Simulation summary

an O vacancy near the interface of amorphous ZrO2 on amorphous Al2O3, 5.4 Å into the amorphous ZrO2 from interface 1, total charge +1, reaction: H in the O vacancy → the vacancy + H on a nearby anion by HSE06 + transition-state theory with a kT/h prefactor (remark: one path at one site in one model; not checked against measurements) → lg(k_f/s⁻¹), ZPE-corrected, at 125 °C -13.2, lg(k_f/s⁻¹), ZPE-corrected, at 400 °C -2.3
an O vacancy near the interface of SiO2 on Si(001) (model 2), 1.4 Å into the Si from interface 1, total charge 0, reaction: Si-Si + H2O → Si-OH + H-Si by r2SCAN + transition-state theory with a kT/h prefactor (remark: one path at one site in one model; may include a change elsewhere in the stack; not checked against measurements) → lg(k_f/s⁻¹), ZPE-corrected, at 125 °C -2.3, lg(k_f/s⁻¹), ZPE-corrected, at 400 °C 4.2, base-10 logarithm of the reverse rate constant (s⁻¹) including zero-point energy at 125 °C -4.7, base-10 logarithm of the reverse rate constant (s⁻¹) including zero-point energy at 400 °C 2.7
Si dangling bond (two Si and one O back bonds) near the interface of HfO2 on Si(001) with a SiO2 interlayer, 0.5 Å into the Si from interface 4, the lower (001) face of Si against SiO2, total charge 0, reaction: Si-H → bare Si + H on a nearby anion by HISS + transition-state theory with a kT/h prefactor (remark: one path at one site in one model; the same calculation in HSE06 missed its lab check) → lg(k_f/s⁻¹), ZPE-corrected, at 125 °C -23.9, lg(k_f/s⁻¹), ZPE-corrected, at 400 °C -8.6
regular Al-O bond near the a-Al2O3/a-In3GaZn2O8 interface, 0.0 Å into the amorphous Al2O3 from interface 1, total charge 0, reaction: among the atoms of Al-O + HF, a step that breaks Zn-O, Zn-O, O-H, O-Al and Al-O and forms Ga-O, Zn-O, Zn-O, Zn-O, O-H and Al-O by r2SCAN + transition-state theory with a kT/h prefactor (remark: one path at one site in one model; a more direct path may be much lower; may include a change elsewhere in the stack; not checked against measurements) → lg(k_f/s⁻¹), ZPE-corrected, at 125 °C 6.9, lg(k_f/s⁻¹), ZPE-corrected, at 400 °C 9.6, base-10 logarithm of the reverse rate constant (s⁻¹) including zero-point energy at 125 °C 4.4, base-10 logarithm of the reverse rate constant (s⁻¹) including zero-point energy at 400 °C 8.1
Si(001)/Si4O5N2 system, Si dangling bond (backed by three Si, a model of the Pb1 centre) near the interface, 1.0 Å into the Si from interface 2, total charge 0, reaction: Si-H + HF → Si-F + H2 by RPBE + transition-state theory with a kT/h prefactor (remark: one path at one site in one model; not checked against measurements) → lg(k_f/s⁻¹), ZPE-corrected, at 125 °C -0.9, lg(k_f/s⁻¹), ZPE-corrected, at 400 °C 5.0, base-10 logarithm of the reverse rate constant (s⁻¹) including zero-point energy at 125 °C -7.5, base-10 logarithm of the reverse rate constant (s⁻¹) including zero-point energy at 400 °C 1.0
an O vacancy near the interface of amorphous Al2O3 on amorphous InGaZnO4, 5.1 Å into the amorphous Al2O3 from interface 2, total charge +1, reaction: H in the O vacancy → the vacancy + H on a nearby anion by HISS + transition-state theory with a kT/h prefactor (remark: one path at one site in one model; not checked against measurements) → lg(k_f/s⁻¹), ZPE-corrected, at 125 °C -13.7, lg(k_f/s⁻¹), ZPE-corrected, at 400 °C -2.6, base-10 logarithm of the reverse rate constant (s⁻¹) including zero-point energy at 125 °C 8.3, base-10 logarithm of the reverse rate constant (s⁻¹) including zero-point energy at 400 °C 10.4
oxygen atom at a regular site near the amorphous SiO2/amorphous InGaZnO4 interface, 2.2 Å into the amorphous InGaZnO4 from interface 2, total charge +1, reaction: O-H → H on another O, sought towards the channel's middle by HSE06 + transition-state theory with a kT/h prefactor (remark: one path at one site in one model; not checked against measurements) → lg(k_f/s⁻¹), ZPE-corrected, at 125 °C 6.0, lg(k_f/s⁻¹), ZPE-corrected, at 400 °C 9.0
regular Si-O bond near the a-HfO2/a-SiO2 interface, 1.3 Å into the amorphous SiO2 from interface 1, total charge 0, reaction: Si-O + a free H atom → Si• + H-O by r2SCAN+rVV10 + transition-state theory with a kT/h prefactor (remark: one path at one site in one model; the bonds that change differ from those named; the path may cross electronic states; an end point may not be fully relaxed; more than one step, with one saddle converged; not checked against measurements) → lg(k_f/s⁻¹), ZPE-corrected, at 125 °C -12.3, lg(k_f/s⁻¹), ZPE-corrected, at 400 °C -1.8
dangling bond of C3≡Si• type near the Al2O3/4H-SiC(0001) interface, 0.8 Å into the 4H-SiC from interface 1, the Si face, (0001), of 4H-SiC against Al2O3, total charge 0, reaction: Si• + H2 → Si-H + H by HISS + transition-state theory with a kT/h prefactor (remark: one path at one site in one model; the same calculation in HSE06 missed its lab check) → lg(k_f/s⁻¹), ZPE-corrected, at 125 °C 7.6, lg(k_f/s⁻¹), ZPE-corrected, at 400 °C 10.0
Si dangling bond (three O back bonds) near the interface of SiO2 with the polar faces of 4H-SiC, 4.6 Å into the amorphous SiO2 from interface 1, the Si face, (0001), of 4H-SiC against SiO2, total charge 0, reaction: Si• + HF → Si-F + H by LC-ωPBE + transition-state theory with a kT/h prefactor (remark: one path at one site in one model; the released atom ends up bonded, not free; an end point may not be fully relaxed; more than one step, with one saddle converged; the reactants have a lower arrangement; not checked against measurements) → lg(k_f/s⁻¹), ZPE-corrected, at 125 °C 3.2, lg(k_f/s⁻¹), ZPE-corrected, at 400 °C 7.4
normal Ge-Ge bond near the interface between Ge(001) and GeO2, 1.1 Å into the Ge from interface 1, total charge 0, reaction: Ge-Ge + H2 → Ge-H + H-Ge by HISS + transition-state theory with a kT/h prefactor (remark: one path at one site in one model; the reactants have a lower arrangement; not checked against measurements) → lg(k_f/s⁻¹), ZPE-corrected, at 125 °C -16.8, lg(k_f/s⁻¹), ZPE-corrected, at 400 °C -4.4
SiO2 on Si0.75Ge0.25(001) strained to Si, Si dangling bond (backed by two Si and one Ge, a model of the Pb1 centre) near the interface, 1.0 Å into the Si0.75Ge0.25 from interface 1, total charge 0, reaction: Si-H + H2O → Si-OH + H2 by HSE06 + transition-state theory with a kT/h prefactor (remark: one path at one site in one model; not checked against measurements) → lg(k_f/s⁻¹), ZPE-corrected, at 125 °C -12.5, lg(k_f/s⁻¹), ZPE-corrected, at 400 °C -1.9
a regular Si-O bond near the interface of Al2O3 on Si(001), 0.0 Å into the Si from interface 1, the upper (001) face of Si against Al2O3, total charge 0, reaction: Si-O + H2O → Si-OH + H-O by r2SCAN+rVV10 + transition-state theory with a kT/h prefactor (remark: one path at one site in one model; the bonds that change differ from those named; not checked against measurements) → lg(k_f/s⁻¹), ZPE-corrected, at 125 °C -13.4, lg(k_f/s⁻¹), ZPE-corrected, at 400 °C -2.4, base-10 logarithm of the reverse rate constant (s⁻¹) including zero-point energy at 125 °C 2.6, base-10 logarithm of the reverse rate constant (s⁻¹) including zero-point energy at 400 °C 7.1
a Si dangling bond (backed by one Ge, one O and one Si) near the interface of HfO2/SiO2 on Si0.75Ge0.25(001) strained to Si, 0.6 Å into the Si0.75Ge0.25 from interface 1, the upper (001) face of Si0.75Ge0.25 against SiO2, total charge 0, reaction: Si• + H2S → Si-SH + H by HISS + transition-state theory with a kT/h prefactor (remark: one path at one site in one model; the released atom ends up bonded, not free; an end point may not be fully relaxed; more than one step, with one saddle converged; not checked against measurements) → lg(k_f/s⁻¹), ZPE-corrected, at 125 °C 6.7, lg(k_f/s⁻¹), ZPE-corrected, at 400 °C 9.5
near-interface Ga dangling bond with three N back-bonds at SiO2 on both polar faces of Al0.25Ga0.75N, 0.6 Å into the Al0.25Ga0.75N from interface 1, the metal face, (0001), of Al0.25Ga0.75N against SiO2, total charge 0, reaction: Ga• + H2 → Ga-H + H by r2SCAN+rVV10 + transition-state theory with a kT/h prefactor (remark: one path at one site in one model; the H2 is bound to the site; the released atom ends up bonded, not free; not checked against measurements) → lg(k_f/s⁻¹), ZPE-corrected, at 125 °C 2.5, lg(k_f/s⁻¹), ZPE-corrected, at 400 °C 7.0, base-10 logarithm of the reverse rate constant (s⁻¹) including zero-point energy at 125 °C 5.4, base-10 logarithm of the reverse rate constant (s⁻¹) including zero-point energy at 400 °C 8.7
a regular Al-O bond near the interface of amorphous Al2O3 on amorphous InGa3Zn2O8, 0.8 Å into the amorphous Al2O3 from interface 2, total charge 0, reaction: Al-O + H2 → Al-H + H-O by HISS + transition-state theory with a kT/h prefactor (remark: one path at one site in one model; not checked against measurements) → lg(k_f/s⁻¹), ZPE-corrected, at 125 °C 8.2, lg(k_f/s⁻¹), ZPE-corrected, at 400 °C 10.3, base-10 logarithm of the reverse rate constant (s⁻¹) including zero-point energy at 125 °C 11.0, base-10 logarithm of the reverse rate constant (s⁻¹) including zero-point energy at 400 °C 12.0
missing N atom near the interface of an Al2O3 film on GaN(0001), 1.5 Å into the GaN from interface 1, the Ga face, (0001), of GaN against Al2O3, total charge +2, reaction: H in the N vacancy → the vacancy + H on a nearby anion by HISS + transition-state theory with a kT/h prefactor (remark: one path at one site in one model; more than one step, with one saddle converged; not checked against measurements) → lg(k_f/s⁻¹), ZPE-corrected, at 125 °C -3.1, lg(k_f/s⁻¹), ZPE-corrected, at 400 °C 3.7, base-10 logarithm of the reverse rate constant (s⁻¹) including zero-point energy at 125 °C 1.7, base-10 logarithm of the reverse rate constant (s⁻¹) including zero-point energy at 400 °C 6.5
a Si dangling bond (backed by three N) near the interface of Si3N4 on the polar faces of GaN, 1.0 Å into the amorphous Si3N4 from interface 2, the N face, (000-1), of GaN against Si3N4, total charge 0, reaction: Si-H + H2O → Si-OH + H2 by r2SCAN+rVV10 + transition-state theory with a kT/h prefactor (remark: one path at one site in one model; not checked against measurements) → lg(k_f/s⁻¹), ZPE-corrected, at 125 °C -7.9, lg(k_f/s⁻¹), ZPE-corrected, at 400 °C 0.8, base-10 logarithm of the reverse rate constant (s⁻¹) including zero-point energy at 125 °C -5.4, base-10 logarithm of the reverse rate constant (s⁻¹) including zero-point energy at 400 °C 2.3
an O vacancy near the interface of amorphous Al2O3 on amorphous SiO2, 0.5 Å into the amorphous SiO2 from interface 1, total charge +1, reaction: H in the O vacancy → the vacancy + H on a nearby anion by r2SCAN + transition-state theory with a kT/h prefactor (remark: one path at one site in one model; more than one step, with one saddle converged; not checked against measurements) → lg(k_f/s⁻¹), ZPE-corrected, at 125 °C -11.2, lg(k_f/s⁻¹), ZPE-corrected, at 400 °C -1.1
oxygen vacancy near the a-HfO2/a-In2O3 interface, 0.5 Å into the amorphous In2O3 from interface 2, total charge +1, reaction: H in the O vacancy → the vacancy + H on a nearby anion by r2SCAN + transition-state theory with a kT/h prefactor (remark: one path at one site in one model; not checked against measurements) → lg(k_f/s⁻¹), ZPE-corrected, at 125 °C 1.0, lg(k_f/s⁻¹), ZPE-corrected, at 400 °C 6.1
threefold-coordinated Ga with a dangling bond, bonded to two As and one O, near the interface of Al2O3 on the Ga-terminated GaAs(001) surface, 0.8 Å into the GaAs from interface 1, the upper cation-terminated (001) face of GaAs against Al2O3, total charge +1, reaction: Ga-H + H in a bond of the channel → bare Ga + H2 by HISS + transition-state theory with a kT/h prefactor (remark: one path at one site in one model; the bonds that change differ from those named; the reactants have a lower arrangement; not checked against measurements) → lg(k_f/s⁻¹), ZPE-corrected, at 125 °C -0.8, lg(k_f/s⁻¹), ZPE-corrected, at 400 °C 5.1
a regular Ga-O bond near the interface of amorphous HfO2 on amorphous InGaZnO4, 1.4 Å into the amorphous InGaZnO4 from interface 2, total charge 0, reaction: among the atoms of Ga-O + H2, a step that breaks Ga-O and H-H and forms Ga-O, In-H, Zn-O and O-H by HSE06 + transition-state theory with a kT/h prefactor (remark: one path at one site in one model; a more direct path may be much lower; not checked against measurements) → lg(k_f/s⁻¹), ZPE-corrected, at 125 °C 2.0, lg(k_f/s⁻¹), ZPE-corrected, at 400 °C 6.7, base-10 logarithm of the reverse rate constant (s⁻¹) including zero-point energy at 125 °C 0.4, base-10 logarithm of the reverse rate constant (s⁻¹) including zero-point energy at 400 °C 5.8
an N dangling bond (backed by two Si) near the interface of Si3N4 on Si(001), 1.6 Å into the amorphous Si3N4 from interface 2, total charge +1, reaction: N-H → bare N + H in a nearby bond by r2SCAN + transition-state theory with a kT/h prefactor (remark: one path at one site in one model; a carrier stays in the bands, so the reacting atoms have another charge; not checked against measurements) → lg(k_f/s⁻¹), ZPE-corrected, at 125 °C -23.5, lg(k_f/s⁻¹), ZPE-corrected, at 400 °C -8.4
oxygen vacancy near the a-HfO2/a-In3GaZn2O8 interface, 6.4 Å into the amorphous In3GaZn2O8 from interface 1, total charge +2, reaction: H in the O vacancy + H on a nearby anion → the vacancy + H2 by HSE06 + transition-state theory with a kT/h prefactor (remark: one path at one site in one model; the reactants have a lower arrangement; not checked against measurements) → lg(k_f/s⁻¹), ZPE-corrected, at 125 °C -2.1, lg(k_f/s⁻¹), ZPE-corrected, at 400 °C 4.3